DFT results

formula; space group; system; method; remark; result
Zr2Al2O7 in the amorphous state; -; reaction Zr-O + H2O → Zr-OH + H-O of one molecule with one Zr-O bond, at one 2.18 Å bond picked for a low transition state, with the attacked Zr bonded to 6 O, and the leaving O to 3 Zr at angles of 104° and 133° to the bond; PBE0-D3(BJ) on r2SCAN+rVV10 geometries; "the same calculation in r2SCAN+rVV10 missed its lab check on reaction energies; a learned potential made the glass; other bonds change too; the search is unsure in glasses with a metal; the attacked bond doesn't fully break"; ΔE_rxn (vs. free molecule + empty glass, negative = favourable) -0.48 eV
NbF5 adsorbed on hydroxylated α-Al2O3(0001), with 15.3 bridging OH per nm²; -; coverage 0.73 per nm², intact; r2SCAN+rVV10; "not checked against measurements; counts from the monomer, though the vapour can be largely dimers; a bond of the surface opens"; adsorbate binding energy E_b (more negative = stronger binding) -1.82 eV
gaseous HO2⁺; -; triplet, cation of: hydroperoxyl radical; B2GP-PLYP-D3(BJ)//ωB97X-D3(BJ); the singlet is spin-contaminated, so the true gap may differ much; singlet–triplet splitting ΔE_ST (singlet minus triplet, no ZPE) 0.27 eV
single gas-phase pair of neutral Sb and Bi atoms; -; lowest electronic state found, spin-unrestricted; scalar-relativistic r2SCAN; -; "net number of unpaired electrons at 0.4 Å 4; net number of unpaired electrons at 0.45 Å 2; net number of unpaired electrons at 0.5 Å 0.00; net number of unpaired electrons at 0.6 Å 4; net number of unpaired electrons at 0.7 Å 2; net number of unpaired electrons at 0.8 Å 4"
amorphous SiO2 with 4.1 OH per nm²; -; "MoO2Cl2 adsorbed on a full inhibitor layer of dichlorodimethylsilane (bound by SiMe2Cl2 + H* → SiC2H6Cl* + HCl; 2.8 per nm²), 1.45 nm² cell"; r2SCAN+rVV10; "one patch of a glass that a learned potential made; the slab has a lower form"; "shortest molybdenum–hydrogen distance, from the molecule to an inhibitor 3.15 Å; height of the precursor Mo atom above the topmost heavy atom of the undisturbed layer 1.0 Å; net Bader charge on the adsorbed molecule -0.01 e"
single gas-phase pair of neutral Te and Os atoms; -; lowest electronic state found, spin-unrestricted; scalar-relativistic ωB97M-V; unlike r2SCAN's; "net number of unpaired electrons at 0.6 Å 2; net number of unpaired electrons at 2 Å 4"
gaseous SeH(OiPr); -; name: hydrido(isopropoxo)selenium; ωB97M-V without VV10//ωB97X-D3(BJ); not checked against measurements; electronic contribution to the mean static polarizability 10.8 Å3
clean TiN(100) vs. a-SiO2 with 4.1 OH/nm²; -; "initial uptake of RuO4 after the inhibitor N,N-dimethylaniline (100 Pa; a full layer wherever it stays), precursor at 10 Pa"; transition-state theory on optB88-vdW//r2SCAN+rVV10 (no better than guessing on published processes); "r2SCAN+rVV10 missed its lab check on sticking probabilities; first steps on ideal surfaces, not a film's selectivity; one patch of a glass that a learned potential made; the limits are for a further step that takes 1 s or no time; the slab has a lower form; this approach missed its lab check on selectivity"; "lower bound of log10 of the TiN(100)-to-SiO2 uptake-rate ratio at 150 °C 10.1; lower bound of log10 of the TiN(100)-to-SiO2 uptake-rate ratio at 250 °C 9.0; lower bound of log10 of the TiN(100)-to-SiO2 uptake-rate ratio at 350 °C 8.2; upper estimate of the log10 relative uptake rate, TiN (100) versus SiO2, at 150 °C 22.2; upper estimate of the log10 relative uptake rate, TiN (100) versus SiO2, at 250 °C 21.1; upper estimate of the log10 relative uptake rate, TiN (100) versus SiO2, at 350 °C 20.3"
low-density non-crystalline InGaZnO4 (mass density 5.53 g/cm³); -; "O atom (bonded to 2 In and 3 Zn; to 1 In and 3 Zn without the defect; 3.14 Å from the defect) at interstitial H (charge -1; as H on metal; nearest metals Zn at 1.6 Å, Ga at 2.0 Å, Zn at 3.0 Å, Zn at 3.1 Å and In at 3.2 Å)"; HSE06 on r2SCAN geometries; "such values missed their lab check; a learned potential made the glass; usually not the lowest form at this charge"; ¹⁷O C_Q 3.67 MHz
TaN(001)/m-HfO2(001)/TaN(001) stack; -; mean line of the regular N atoms inside the electrode in a stack; r2SCAN ΔSCF; "one small model of the interface; the stack has a lower, rebuilt form"; E_B(N 1s) relative to E_F, calibrated to one measured peak 397.71 eV
Mo; Im-3m; free-standing 0.94 nm diameter [111] nanowire, 12 atoms per repeat; RPBE on rescaled r2SCAN geometries; functionals differ widely on its moments; highest atom-resolved magnetic moment 0.00 μ_B
ligand-exchange pathway from Pt(CH3)2(CO)2 + SiH2Cl2 to Pt(CH3)Cl(CO)2 + SiH2ClCH3 in the gas phase; -; -; transition-state theory with Eckart tunneling on PBE0-D3(BJ)//ωB97X-D3(BJ); "not checked against measurements; part of the path wasn't followed, so the barrier may be higher"; "base-10 logarithm of the limiting high-pressure rate constant k_∞ in cm³ molecule⁻¹ s⁻¹ at 100 °C -39.1; base-10 logarithm of the limiting high-pressure rate constant k_∞ in cm³ molecule⁻¹ s⁻¹ at 200 °C -34.2; base-10 logarithm of the limiting high-pressure rate constant k_∞ in cm³ molecule⁻¹ s⁻¹ at 300 °C -31.0; base-10 logarithm of the limiting high-pressure rate constant k_∞ in cm³ molecule⁻¹ s⁻¹ at 400 °C -28.7"
a Si dangling bond (backed by two Si and one Ge) near the interface of HfO2/SiO2 on Si0.5Ge0.5(001) strained to Si; -; 0.6 Å into the Si0.5Ge0.5 from interface 4, the lower (001) face of Si0.5Ge0.5 against SiO2, total charge 0, reaction: Si• + H2 → Si-H + H; HISS; "one path at one site in one model; the released atom ends up bonded, not free; more than one step, with one saddle converged; the same calculation in HSE06 missed its lab check"; relative energy of the transition state (zero: separated neutral dangling bond and H2 gas molecule) 1.35 eV
gaseous SbO2Cl; -; name: chlorodioxoantimony; ωB97X-D3(BJ); -; zero point energy (ZPE) 0.171 eV
orthorhombic RhSb; Pnma; r2SCAN structure, axes b < a < c; r2SCAN meta-GGA; -; ballistic conductance per unit area across the (111) plane 0.375 ×10¹⁵ S/m²
saddle point for the gas-phase SiH2Cl2 + (CH3)3CNH2 → SiHCl2NHC(CH3)3 + H2 protonolysis reaction; -; singlet path; ωB97X-D3(BJ); -; "forming H–H bond length 1.09 Å; Mayer bond order of the forming H-H bond 0.44"
gas-phase DEA reaction TaCl3Br + e⁻ → TaCl2Br⁻ + Cl; -; -; r2SCAN-D4//ωB97X-D3(BJ); not checked against measurements; 0 K thermochemical limit for the reaction 3.08 eV
beta-Ga2O3; C2/m; oxygen vacancies, threefold (two tetrahedral Ga neighbors) O site, neutral, 1e20 defects/cm³, averaged over directions; HSE06 (partly with r2SCAN force constants) + T-matrix and Boltzmann transport; "the same calculation in r2SCAN missed its lab check; a lower structure may have been missed; this charge state may not be the stable one"; "phonon thermal conductivity at 200 K 23.5 W/mK; phonon thermal conductivity at 400 K 10.9 W/mK; phonon thermal conductivity at 600 K 7.21 W/mK"
W substituting for Ga near the a-Al2O3/a-InGa3Zn2O8 interface; -; 6.3 Å into the amorphous InGa3Zn2O8 from interface 1; TASK; "one site in one model; the glass itself may hold the carrier; the same calculation in HSE06 missed its lab check"; defect level (+2/+1) above E_V of a-InGa3Zn2O8 2.53 eV
cubic Cr3Si; Pm-3n; anti-site disordering, long-range order parameter 0.75, where 1 is ordered and 0 random; DFT (PBEsol); -; "DOS at E_F 0.79 states/(eV atom); excess energy per atom over the defect-free crystal 0.126 eV atom⁻¹"
gas-phase reaction HN(CH3)2 + Si(OH)3(Si(OH)3) → SiH(OH)3 + Si(OH)3(N(CH3)2); -; "second reactant: a molecular model of an oxygen vacancy, which is an Si-Si bond; surface modeled: silica"; transition-state theory with Eckart tunneling on ωB97M-V//ωB97X-D3(BJ); not checked against measurements; "log10 of the reaction efficiency k/k_coll at 100 °C in the high-pressure limit -13.9; log10 of the reaction efficiency k/k_coll at 200 °C in the high-pressure limit -12.4; log10 of the reaction efficiency k/k_coll at 300 °C in the high-pressure limit -11.4; log10 of the reaction efficiency k/k_coll at 400 °C in the high-pressure limit -10.7"
gas-phase reaction WF6 + Si(OH)(OSiH3)3 → W(OSi(OSiH3)3)F5 + HF; -; "second reactant: a molecular model of a lone silanol; surface modeled: silica"; PBE0-D3(BJ)//ωB97X-D3(BJ); not checked against measurements; H(TS) − H(separated reactants) at 298 K on the singlet (S = 0) surface 49.8 kJ mol⁻¹
an O vacancy in amorphous In-Ga-Zn oxide (In:Ga:Zn = 5:1:6); -; mean over samples, Fermi level at the conduction band minimum, against ½O2; HSE06 hybrid DFT; "a learned potential made the glass; not checked against measurements"; "formation energy of the most favorable site in the +2 charge state 1.67 eV; formation energy of the most favorable site in the 0 charge state 2.46 eV"
polar orthorhombic (Pca21) Hf0.5Zr0.5O2 with S on 3.12% of the anion sites; -; stress-free, one quasi-random Hf16Zr16O62S2 cell, uniform polarization reversal through the tetragonal structure; HSE06 on r2SCAN+rVV10 geometries; "not checked against measurements; the tetragonal structure is distorted"; polarisation switching barrier 71.3 meV per formula unit
single gas-phase pair of neutral Pd and Os atoms; -; lowest electronic state found, classical scattering by the repulsive part of the potential, Pd striking Os at rest, by laboratory energy; scalar-relativistic r2SCAN; not checked against measurements; "S_n at 156 eV 357 eV Å²; S_n at 468 eV 721 eV Å²; S_n at 1559 eV 1440 eV Å²; S_n at 4678 eV 2460 eV Å²"
amorphous gallium zinc oxide with an atomic Ga:Zn ratio of 1:1; -; "Ga atom (with a share of the trapped electrons; neighbours O at 1.89, 2.01 and 2.05 Å; nearest metal Zn at 2.41 Å; 2.92 Å from the defect) at interstitial H (charge -1; as a hydroxyl; nearest metals Ga at 2.4 Å, Zn at 2.4 Å, Ga at 2.7 Å, Ga at 2.8 Å and Ga at 2.8 Å)"; r2SCAN meta-GGA; "a learned potential made the glass; metals trap two of the electrons, and in HSE06 such forms are almost never as stable as charge +1; includes a lasting rearrangement of the glass"; excess s-electron population in the atomic sphere over that of the same atom in the absence of the defect 0.16
the gas-phase ion-pair formation e⁻ + SnCl2(thf) → SnCl(thf)⁺ + Cl⁻ + e⁻; -; thf: tetrahydrofuran; ωB97M-V//ωB97X-D3(BJ); not checked against measurements; 0 K thermochemical limit for the reaction 6.44 eV
gaseous TMCTS; -; name: 2,4,6,8-tetramethylcyclotetrasiloxane; ωB97X-D3(BJ); -; "Hirshfeld partial charge of each CH3 moiety -0.06 e; Hirshfeld partial charge of each SiH moiety 0.41 e; charge on each oxygen atom by Hirshfeld partitioning -0.35 e"
adsorbate-free Co (0001) facet; -; "surface Co atom (bonded to 9 Co, and to N of the adsorbate; 0.1 Å above the adsorbate-free surface's top heavy atom) beside intact adsorbed aniline, coverage 1.19 per nm²"; r2SCAN on r2SCAN+rVV10 geometries; -; "ground-state Bader charge of Co 0.14 e; final-state partial charge on Co from Bader analysis, including the charge of the core hole 0.02 e; local spin moment m_s(Co) in the ground state 1.83 μ_B; Co local spin moment in the core-ionized state 0.52 μ_B"
Si(110), with one H on each top Si atom, after replacing 7.2 H per nm² by Br; -; 1.25 nm² cell; r2SCAN+rVV10; a rebuilt layer, which a real surface needn't reach; total number of ruptured back bonds in the cell 3
the gas-phase reaction GaHMe2 → GaHMe + Me; -; -; ωB97M-V//PBE0-D3(BJ); not checked against measurements; "BDE_298 317.1 kJ mol⁻¹; reaction Gibbs energy, Δ_rG, at T = 298 K and p = 1 bar 271 kJ mol⁻¹; reaction Gibbs energy, Δ_rG, at T = 500 K and p = 1 bar 238 kJ mol⁻¹; reaction Gibbs energy, Δ_rG, at T = 700 K and p = 1 bar 206 kJ mol⁻¹"
rutile TiO2; P42/mnm; C substitutional on Ti (C_Ti), with the pure elements as reservoirs; r2SCAN with HSE06 band edges; not checked against measurements; "defect formation energy E^f for a mid-gap Fermi level 7.19 eV; most stable charge state with the Fermi level at midgap 0.00 e"